First-principles data

At the HSE level, Ag2GeBr4 (space group Cm) shows a theoretical band gap of 2.08 eV.